PBE0-D3(BJ) predicts that gaseous SnH2(NMe2)2 has a Sn-H distance (centre to ligand) of 1.718 Å, a Sn-N distance (centre to ligand) of 2.020 Å, an intrinsic atomic orbital charge on the central Sn of 1.07 e and a Bader charge on the central Sn of 1.79 e.
r²SCAN gives N on O's site in amorphous In-Ga-Zn oxide (In:Ga:Zn = 3:2:1) (at an O site originally bonded to Zn at 2.01 Å, In at 2.04 Å, In at 2.10 Å, Fermi level at the conduction band minimum, against ½N2 and ½O2) (remark: a learned potential made the glass; not checked against measurements, and a related check on crystals missed; a single hole may be bound too weakly; one site in one model) a formation energy (charge 0) of 4.49 eV.
rev-vdW-DF2 predicts that single Mo adatom on a free-standing pristine 1H-TaS2 monolayer (remark: the same calculation in r2SCAN+rVV10 missed its lab check) has a binding energy (at its deepest site, against the free atom, positive if bound) of 5.22 eV, an energy relative to the free atom (at the transition state for passing through) of -2.77 eV, an energy relative to bulk Mo (at its deepest site) of 1.55 eV and an energy relative to bulk Mo (at the transition state for passing through) of 4.00 eV.
HSE06 on r2SCAN geometries gives an In atom (neighbours O at 2.10, 2.11, 2.17, 2.19 and 2.44 Å; nearest metal In at 3.23 Å; 3.72 Å from the defect) at an O vacancy (charge +1; the missing O was bonded to 4 In; nearest metals In at 2.0 Å, In at 2.2 Å, In at 2.3 Å, In at 3.0 Å and Ga at 3.2 Å) in amorphous In-Ga mixed oxide with a molar In-to-Ga ratio of 3:1 (remark: a learned potential made the glass; it may ionize in a larger cell; this form is never the stable one in HSE06) a net s spin on the atom (in its PAW sphere) of 0.006 electrons, a net p spin on the atom (in its PAW sphere) of 0.001 electrons and a net d spin on the atom (in its PAW sphere) of 0.001 electrons.
r2SCAN+rVV10 predicts that wurtzite-type Al0.75Sc0.25N containing Zr at 6.25% of cation sites and charge-balancing cation vacancies at 2.08% of cation sites ((0001) film, -1% biaxial strain, one Al32Sc12Zr3N48 SQS) (remark: not checked against measurements) has a lattice constant a of 3.243 Å and a lattice constant c of 4.989 Å.
RPBE + defect scattering theory gives Ni substituting for W in tetragonal tungsten silicide (I4/mmm) (remark: not checked against measurements; only the initial slope, as a whole at.% may add far less) a residual resistivity in the dilute limit (averaged over directions) of 71.7 μΩ cm per at.%.
r2SCAN+rVV10 predicts that ZnMe2 adsorbed on bare NiAl(110) (coverage 1.08 × 10¹⁴ cm⁻², molecular state) (remark: this method missed its lab check; at best metastable, as a reacted form is lower in r2SCAN+rVV10) has an adsorption energy (negative if bound) of -0.52 eV.
r²SCAN gives the Cu interstitial in indium monophosphide (in the q = +1 charge state) a distance from Cu to P (the 3 nearest P) of 2.39 Å, a distance from Cu to In (the 3 nearest In) of 2.77 Å and a distance from Cu to P (the 4th nearest P) of 3.30 Å.
transition-state theory on HSE06-D3(BJ)//r2SCAN+rVV10 gives the reaction O-H* + AlMe3 → O-AlMe2* + CH4 (AlMe3 = trimethylaluminium) at a full inhibitor layer of (dimethylamino)trimethylsilane (bound by SiMe3(NMe2) + H* → SiC3H9* + C2H7N; 2.7 per nm²), less one molecule per cell, on a-Al2O3 (7.2 OH/nm²) (surface cell area 1.11 nm², p = 10 Pa) (remark: not checked against measurements; one patch of a glass that a learned potential made; the slab has a lower form; with estimated vibrations) a log10 of the net rate per site in s⁻¹, ignoring competing reactions (150 °C) of 4.5, a log10 of the net rate per site in s⁻¹, ignoring competing reactions (250 °C) of 4.4 and a log10 of the net rate per site in s⁻¹, ignoring competing reactions (350 °C) of 4.4.
GGA-PBEsol predicts that the band of the Ge-Si stretch of SiH bonded to two Cl and Ge (mixed with the skeletal bend at SiH bonded to two Cl and Ge; one mode per cell) at the reacting site after the step SiH2Cl2(g) → SiHCl2* + H* (at the two atoms of one dimer (bare Ge and bare Ge)) on pristine Si(001)(2×1) (slab model with a cell area of 2.4 nm²) (remark: not checked against measurements; the product may have lower forms) has an infrared intensity (per cell, field normal to the surface) of 0.1 km/mol.
HSE06-D3(BJ)//r2SCAN+rVV10 with a ωB97M-V cluster correction predicts that the reaction Si2H6(g) → SiH3* + SiH3* (dissociative adsorption) at two bonded surface atoms (bare Ge and bare Ge) on otherwise H-saturated Ge(110) (1.36 nm² simulation cell) (remark: r2SCAN+rVV10 missed its lab check on barriers) has an activation barrier (from the adsorbed state) of 0.96 eV, a transition-state energy (relative to the separated reactants) of 0.46 eV, a reverse barrier of 2.64 eV and an overall barrier (largest rise from any state to a later one) of 0.96 eV.
HSE06 ΔSCF on r2SCAN+rVV10 geometries gives a surface F atom (bonded to Ge; level with the surface's top heavy atom; one of 6 alike) of fluorinated rutile GeO2(110), with 5.6 terminal F and 5.6 bridging F per nm² (remark: its lab check passed, but had no case like this) a core-level F 1s binding energy (from the vacuum level, calibrated to one measured line) of 691.58 eV.
r2SCAN with spin–orbit coupling predicts that cubic La3Pt3Bi4 (I-43d) (at the r2SCAN equilibrium geometry) (remark: without dispersion, so weakly bound layers or chains may lie too far apart) has a product ρλ of resistivity and mean free path (constant mean free path) of 55.1 ×10⁻¹⁶ Ω m².
r2SCAN-D4//ωB97X-D3(BJ) gives the gas-phase dissociative electron attachment e⁻ + MeSO3H → CH3SO2 + OH⁻ (parent molecule: methanesulfonic acid) (remark: not checked against measurements) a thermochemical threshold energy at 0 K of 1.92 eV.
HSE gives vacancy-mediated S diffusion on the Si sublattice in 4H-carborundum (path: the lowest for long-range travel within one plane, charge -2) (remark: a rival form or path lies close; not checked against measurements) a lowest principal value of the saddle's elastic dipole less the ground state's orientation average (positive if it expands the crystal) of -7.1 eV, a middle principal value of the saddle's elastic dipole less the ground state's orientation average (positive if it expands the crystal) of -4.5 eV and a highest principal value of the saddle's elastic dipole less the ground state's orientation average (positive if it expands the crystal) of 15.7 eV.
scalar-relativistic ωB97M-V predicts that a single gas-phase pair of neutral Se and Cd atoms (lowest-energy state found, with respect to the isolated atoms) (remark: not checked against measurements) has an interaction energy (0.3 Å apart) of 9892.3 eV, an interaction energy (0.35 Å apart) of 6666.4 eV, an interaction energy (0.4 Å apart) of 4718.5 eV, an interaction energy (0.45 Å apart) of 3341.3 eV, an interaction energy (0.5 Å apart) of 2385.9 eV and an interaction energy (0.6 Å apart) of 1320.7 eV.
CCSD(T)//ωB97X-D3(BJ) gives the gas-phase dissociative electron attachment e⁻ + TiHF2 → TiHF⁻ + F (remark: not checked against measurements; a ground state's spin is unsure) a thermochemical threshold energy at 0 K of 5.79 eV.
rev-vdW-DF2 gives the reaction AlH(acac)* → Al(acac)* + H* on Rh(111) (acac: acetylacetonate) a Al-H distance in the transition state (breaking bond) of 2.42 Å, a magnitude of the transition state's imaginary frequency (rigid slab) of 423 cm-1, a net Bader charge on the adsorbate in the transition state of 1.13 e and a zero-point correction to the forward barrier of -0.05 eV.
r2SCAN on r2SCAN+rVV10 geometries gives a surface Mo atom (bonded to 10 Mo, and to I of the adsorbate; level with the adsorbate-free surface's top heavy atom; one of 6 alike) beside reacted SiH2I2 (split into Si (on Mo), 2 × H (on Mo) and 2 × I (on Mo)) on uncovered (110) face of molybdenum (adsorbate coverage of 0.89 per nm²) (remark: other products may be lower) a Bader charge of Mo (ground state) of 0.06 e, a Bader charge of Mo (with the core hole, counting its charge) of -0.39 e and a range of the initial-state Mo 3d5/2 shifts over the like atoms (highest less lowest) of 0.11 eV.
rev-vdW-DF2//r2SCAN+rVV10 predicts that the etch step (*Ge)2GeF2 + HF(g) → (*Ge)GeF3 + *GeH (HF breaking the Ge-Ge back bond; once the site has reacted with 1 F2) on Si0.5Ge0.5(100) (2×1) reconstruction with one F on each atom of the dimers (in-plane supercell area: 1.22 nm2) (remark: not checked against measurements; one random arrangement of the alloy) has an adsorption energy before reaction (negative if bound) of -0.46 eV and a reaction energy (from the separated reactants to the product) of 0.03 eV.
rev-vdW-DF2 predicts that the reaction Ru(EtCp)(dmpd)* → Ru(EtCp)* + dmpd* on Ru(0001) (dmpd: 2,4-dimethylpentadienyl) (remark: this method puts whole depositions too far uphill; an adsorbed state has a lower form, perhaps behind a barrier) has a reaction energy (each species adsorbed separately) of -2.82 eV.
optB88-vdW//rev-vdW-DF2 predicts that adsorbed SiBrI2 on Si-terminated Mo3Si(110) (remark: the same calculation in rev-vdW-DF2 missed its lab check) has a formation energy (against HBr(g), SiH4(g), HI(g) and H2(g)) of -4.40 eV.
ωB97M-V//ωB97X-D3(BJ) predicts that gaseous Ru(allyl)(CO)2 (name: (allyl)dicarbonylruthenium) has a change in the cation's energy on relaxing from the neutral's geometry of -1.17 eV and a change in the anion's energy on relaxing from the neutral's geometry of -0.11 eV.
rev-vdW-DF2 predicts that the step in which adsorbed CH3OH and adsorbed O react to give adsorbed CH3O and adsorbed OH on W(110) (remark: this method missed its lab check; a lower minimum lies just before the saddle) has an activation barrier from the separately adsorbed reactants of 0.31 eV.
ωB97M-V/SMD//B3LYP-D4 gives the breaking of the Si-O bond in a cluster model of SiO2, Si(OH)3-OSi(OH)3, on reaction with HF2⁻ in the aqueous phase (2 additional explicit water molecules, 1 M etchant, associative mechanism) (remark: this method missed its lab check) a gas-phase electronic part of the Gibbs energy barrier at 25 °C of 63.1 kJ/mol, a continuum solvation part of the Gibbs energy barrier at 25 °C of -25.6 kJ/mol, a zero-point part of the Gibbs energy barrier at 25 °C of 2.8 kJ/mol, a thermal enthalpy part of the Gibbs energy barrier at 25 °C of -2.4 kJ/mol and an entropic (-TΔS) part of the Gibbs energy barrier at 25 °C of 4.7 kJ/mol.
scalar-relativistic r2SCAN predicts that a single gas-phase pair of neutral Cl and Ca atoms (lowest state identified, spin-unrestricted SCF) (remark: spin-contaminated, so the true ground state's may differ) has a net number of unpaired spins (0.15 Å apart) of 1, a net number of unpaired spins (0.25 Å apart) of 1, a net number of unpaired spins (0.5 Å apart) of 1 and a net number of unpaired spins (0.7 Å apart) of 1.
RPBE-D3//r2SCAN+rVV10 predicts that pyrrole adsorbed on dried amorphous SiO2, with strained, exposed Si and 1.4 free OH per nm² (coverage 0.69 per nm², intact) (remark: the same calculation in r2SCAN+rVV10 missed its lab check; one small patch, and a learned potential made the glass; the surface is metastable, as it has a lower form) has an adsorption energy (negative if bound) of -0.84 eV.
binary-encounter-Bethe (BEB) theory on Hartree-Fock orbitals with an ωB97M-V threshold gives gaseous MoEtCl3 (name: trichloro(ethyl)molybdenum) (remark: not checked against measurements; Hartree-Fock's electronic state may differ from DFT's) a total electron-impact ionization cross section at 70 eV of 18.6 Å², a total electron-impact ionization cross section at 100 eV of 18.1 Å², a total electron-impact ionization cross section at 200 eV of 14.3 Å², a total electron-impact ionization cross section at 500 eV of 8.34 Å² and a total electron-impact ionization cross section at 1000 eV of 5.04 Å².
r²SCAN gives Ga on C's site in C (Fd-3m) (charge -1) a displacement of Ga from the lattice site of 0.00 Å.
rev-vdW-DF2 predicts that the band of the antisymmetric N-H stretch of weakly hydrogen-bonded NH2 bonded to Si (4 modes per cell) at the reacting site after the step N-H* + MoF6 → N-MoF5* + HF on NH2/NH-terminated β-Si3N4(0001) (6.0 NH2 nm⁻², 6.0 NH nm⁻²) (slab model with a cell area of 1.5 nm²) (remark: such values missed their lab check in r2SCAN+rVV10; the product may have lower forms) has a harmonic wavenumber (intensity-weighted mean) of 3506 cm-1.
r2SCAN-D4//ωB97X-D3(BJ) gives electron-induced heterolytic cleavage of gas-phase OsF into the Os cation and the F anion (remark: not checked against measurements; includes a large, rough spin-orbit shift) a thermochemical threshold energy at 0 K of 9.76 eV.
GGA-PBEsol gives calcium- and silicon-codoped wurtzite AlN, with 16.7% and 16.7% of cation sites occupied, respectively ((0001) film, 0% biaxial strain, one Al32Ca8Si8N48 SQS) (remark: the same calculation in HSE06 missed its lab check) a calculated band gap (counting any defect levels) of 2.36 eV.